Simulation summary

G0W0@r²SCAN + r²SCAN relaxation energies run on hafnium oxide (HfO2) [Pca2_1], Ar interstitial defect (remark: the carriers may be the host's own; a lower state may be missing; an unsure finite-size correction; a charge may not be stable; the host's gap may be too narrow; the carriers probably lie mostly on the host's atoms; the guest may have taken a host atom's site; not converged with the cell's size; not checked against measurements) finished: transition level above valence band (+4/+3) = 0.86 eV
r2SCAN meta-GGA run on amorphous InGaZnO4 with a low mass density of 5.53 g cm⁻³, O atom (bonded to 3 In and 1 Zn; 2.64 Å from the defect) at an O vacancy (charge 0; the missing O was bonded to 1 In, 1 Ga and 1 Zn; nearest metals Ga at 1.5 Å, Zn at 1.7 Å, In at 2.1 Å, Ga at 2.8 Å and Ga at 3.3 Å) (remark: such values missed their lab check; a learned potential made the glass) finished: quadrupole coupling C_Q of ¹⁷O = 3.58 MHz, field-gradient asymmetry η = 0.64
r²SCAN-D4/SMD//B3LYP-D4 run on oxidative reaction of CH3C(O)OOH with the Ge–Ge linkage of Ge(GeH3)(OH)2–GeH3 (a molecular model of germanium) in aqueous medium, 3 further explicit waters, etchant at 1 mol/L, multistep oxidation (remark: this method missed its lab check) finished: Gibbs energy of the reactant complex relative to the separated reactants (25 °C) = 10.9 kJ/mol, Gibbs energy of the first transition state relative to the separated reactants (Ge-O forms and 2 H transfers, 25 °C) = 58.0 kJ/mol, Gibbs energy of the intermediate relative to the separated reactants (adduct, 25 °C) = 52.8 kJ/mol, Gibbs energy of the second transition state relative to the separated reactants (Ge-O forms, Ge-Ge breaks and O-O breaks, 25 °C) = 62.0 kJ/mol, Gibbs energy of the product complex relative to the separated reactants (25 °C) = -360.6 kJ/mol
r²SCAN with semicore states run on amorphous In-Ga-Zn oxide (In:Ga:Zn = 3:1:1), In atom (bonded to 6 O at 2.09 to 2.50 Å), defect-free, quenched sample 4 (remark: such values missed their lab check, which had only other elements; a learned potential made the glass; the sign means little, as η is near 1) finished: quadrupole coupling C_Q of ¹¹⁵In = 205 MHz
ωB97X-D3(BJ) run on gaseous CoCp(PH3)⁺, quartet, cation of: (cyclopentadienyl)(phosphine)cobalt finished: Hirshfeld charge on the Co atom = 0.37 e, Hirshfeld charge on the cyclopentadienyl ligand = 0.21 e, Hirshfeld charge on the phosphine ligand = 0.42 e, Hirshfeld spin population on the Co atom = 2.55, Hirshfeld spin population on the cyclopentadienyl ligand = 0.39, Hirshfeld spin population on the phosphine ligand = 0.05
r2SCAN meta-GGA run on cubic diamond (C), Mg interstitial defect, neutral finished: on-site force constant of Mg (softest direction) = 33.9 eV/Å², on-site force constant of Mg (intermediate direction) = 42.7 eV/Å², on-site force constant of Mg (stiffest direction) = 80.3 eV/Å²
r²SCAN with half a core hole run on amorphous oxide with a metal composition of In:Ga:Zn = 10:1:1, O atom (neighbours In at 2.08 Å (which has 5 O), In at 2.19 Å (5 O), In at 2.21 Å (5 O), In at 2.27 Å (5 O)), defect-free, quenched sample 1, 1 eV broadening, energy scale calibrated to ZnO's measured peak (remark: such values missed their lab check; a learned potential made the glass) finished: onset of the O K-edge absorption (where the cross-section reaches 0.25 Mb) = 531.22 eV, centroid of the O K-edge absorption (over 528 to 548 eV) = 538.43 eV, peak energy of the O K-edge absorption (1st of 2 peaks) = 533.0 eV, peak energy of the O K-edge absorption (2nd of 2 peaks) = 539.6 eV
scalar-relativistic MP2 run on free pair of neutral sodium and magnesium atoms, lowest electronic state found, head-on collision, by centre-of-mass energy (remark: not checked against measurements) finished: distance of closest approach (at 1000 eV) = 0.3366 Å, distance of closest approach (at 3000 eV) = 0.2038 Å
binary-encounter-Bethe (BEB) theory on Hartree-Fock orbitals with an ωB97M-V threshold run on gaseous SbCl2(OEt), name: dichloro(ethoxo)antimony (remark: not checked against measurements) finished: total electron-impact ionization cross section at 100 eV = 15.9 Å², total electron-impact ionization cross section at 200 eV = 12.5 Å², total electron-impact ionization cross section at 500 eV = 7.28 Å², total electron-impact ionization cross section at 1000 eV = 4.39 Å²
rev-vdW-DF2 run on CF3 adsorbed on Ru(0001), with a full layer of H in fcc hollows, coverage 0.99 per nm², intact (remark: not checked against measurements; at best metastable, as a reacted form is lower in r2SCAN+rVV10) finished: adsorption energy (negative if bound) = -1.43 eV
PBEsol on HSE06 geometries run on anatase (TiO2), Ti-site vacancy, charge -1, spin 1/2, about Cs symmetry, nucleus: O with 1 O at 1.31 Å and 1 Ti at 2.04 Å, part of the defect and with the most spin (remark: this charge is never the stable one; the state is in doubt; the sign means little, as η is near 1) finished: quadrupole coupling eQVzz/h of ¹⁷O = 12.2 MHz
ωB97X-D3(BJ) run on gaseous SbH2(NHMe)⁻, doublet, anion of: dihydrido(methylamido)antimony (remark: the ion is at best metastable) finished: zero-point energy = 1.742 eV
r²SCAN+rVV10 run on a 4-layer stack of WSe2 in AbA BcB CbC BaB stacking, sites lettered from the bottom, anions in capitals (remark: not checked against measurements) finished: mean electrostatic potential at layer 2's atoms minus layer 1's (from the bottom) = -39.6 mV, electron transfer upward from layer 1 to layer 2 = 1.34 ×10¹² cm⁻², mean electrostatic potential at layer 3's atoms minus layer 2's (from the bottom) = -1.2 mV, electron transfer upward from layer 2 to layer 3 = -0.03 ×10¹² cm⁻², mean electrostatic potential at layer 4's atoms minus layer 3's (from the bottom) = -53.9 mV, electron transfer upward from layer 3 to layer 4 = 1.49 ×10¹² cm⁻²
r2SCAN meta-GGA run on WSi2 [I4/mmm], C11b structure, in uniaxial strain normal to (001), lateral lattice held finished: volume change (at 1.2% tensile strain) = 1.2 %, volume change (at 3% tensile strain) = 3.0 %, volume change (at 6% tensile strain) = 6.0 %, volume change (at 9% tensile strain) = 9.0 %
RPBE ΔSCF on r²SCAN+rVV10 geometries run on clean NiAl(110) slab, C atom (bonded to 2 H, and to 2 Ni and Al of the surface) of intact adsorbed CH2, coverage 1.08 per nm² (remark: its lab check passed, but had no case like this) finished: core-level C 1s binding energy (from the Fermi level, calibrated to one measured line) = 283.11 eV
transition-state theory on CCSD(T)//PBE0-D3(BJ) run on gas-phase reaction CoCl2 + SiH4 → CoHCl + SiH3Cl (remark: not checked against measurements; oxidative addition wasn't searched) finished: log10 of the rate per molecule in s⁻¹ under 100 Pa of the co-reactant (200 °C) = -4.4, log10 of the rate per molecule in s⁻¹ under 100 Pa of the co-reactant (300 °C) = -2.9, log10 of the rate per molecule in s⁻¹ under 100 Pa of the co-reactant (400 °C) = -1.9
scalar-relativistic CCSD(T) run on free pair of neutral rubidium and palladium atoms, lowest electronic state found, classical scattering by the repulsive part of the potential, by centre-of-mass energy (remark: not checked against measurements) finished: momentum-transfer cross section (at 100 eV) = 4.65 Å², momentum-transfer cross section (at 300 eV) = 3.03 Å², momentum-transfer cross section (at 1000 eV) = 1.73 Å², momentum-transfer cross section (at 3000 eV) = 0.898 Å²
HSE06 hybrid DFT run on sinoite (Si2N2O), H interstitial defect, in its lowest form at each charge (remark: not checked against measurements) finished: relaxation volume (charge -1, Fermi level at the valence band top) = 4.9 Å³, relaxation volume (charge -1, Fermi level at the conduction band bottom) = -4.4 Å³, slope of the formation energy with tensile biaxial strain in the (001) plane (charge -1, Fermi level at the valence band top) = -99 meV/%, slope of the formation energy with tensile strain under uniaxial stress along [100] (charge -1, Fermi level at the valence band top) = -80 meV/%
LAK on r²SCAN geometries run on amorphous oxide with a metal composition of In:Ga:Zn = 1:1:4, O atom (bonded to 2 Ga and 1 Zn; 2.90 Å from the defect) at an O vacancy (charge 0; the missing O was bonded to 2 Ga and 1 Zn; nearest metals Ga at 1.4 Å, Ga at 1.6 Å, Zn at 1.7 Å, Ga at 3.1 Å and Ga at 3.5 Å) (remark: such values missed their lab check; a learned potential made the glass) finished: quadrupole coupling C_Q of ¹⁷O = 4.11 MHz
r²SCAN + a Boltzmann size-effect model run on AuCu3-type YSn3 [Pm-3m], (111) top surface, current along [10-1], single crystal with fully diffuse surfaces (remark: not checked against measurements; its bulk resistivity comes from a calculation that missed its lab check; the phonons aren't converged) finished: thin-film resistivity at 295 K (5 nm thick) = 35.8 μΩ cm, thin-film resistivity at 295 K (10 nm thick) = 31.8 μΩ cm, thin-film resistivity at 295 K (20 nm thick) = 29.8 μΩ cm
r²SCAN ΔSCF on r²SCAN+rVV10 geometries run on pristine Mo(110), surface Mo atom (bonded to 10 Mo, and to 2 Si of the adsorbate; 0.1 Å above the adsorbate-free surface's top heavy atom) beside intact adsorbed Si2H6, coverage 0.89 per nm² (remark: its lab check passed, but had no case like this; partly dissociated, with a bond stretched by over 18%; at best metastable, as a reacted form is lower) finished: core-level Mo 3d5/2 binding energy (from the Fermi level, calibrated to one measured line) = 227.67 eV, core-level Mo 3d5/2 binding-energy shift (relative to the substrate's own line) = -0.22 eV, initial-state part of the Mo 3d5/2 shift (relative to the substrate's own line) = -0.16 eV, final-state (screening) part of the Mo 3d5/2 shift (relative to the substrate's own line) = -0.06 eV
PBEsol ΔSCF on r²SCAN+rVV10 geometries run on adsorbate-free Y2O3(111) in the bixbyite structure, Cl atom (bonded to 3 Y of the surface) of reacted MoO2Cl2 (split into ClMoO2 (on O and Y) and Cl (on Y)), coverage 0.52 per nm² (remark: its lab check passed, but had no case like this; other products may be lower) finished: core-level Cl 2p3/2 binding energy (from the vacuum level of the adsorbate-free surface, calibrated to one measured line) = 203.23 eV
r²SCAN on r²SCAN+rVV10 geometries run on Si(100)-(2×1), with one H on each dimer atom, Ta atom (bonded to H and 5 Cl) of intact adsorbed TaCl5, coverage 0.85 per nm² finished: Bader charge of Ta (ground state) = 2.48 e
r²SCAN on r²SCAN+rVV10 geometries run on a-SiO2 (4.1 OH/nm²), Si atom (in H8NSi3; bonded to 2 H and N, and to O of the surface) of the adsorbed product of the step O-H* + SiH3(NSi2H6) → O-SiH2(NSi2H6)* + H2, coverage 0.69 per nm² (remark: one small patch, and a learned potential made the glass; the surface is metastable, as it has a lower form; the product may have lower forms) finished: Bader charge of Si (ground state) = 2.91 e, Bader charge of Si (with the core hole, counting its charge) = 2.54 e, adsorbate's gain of Bader electrons with the core hole (which overstates the charge transfer) = 0.21